We ran PET-MAD on a (103)-oriented surface of Ir₃RuMn₂ (P4/mmm) and found that its non-dissociative N₂ adsorption energy for structures optimised and evaluated with a machine-learning interatomic potential is -0.85 eV.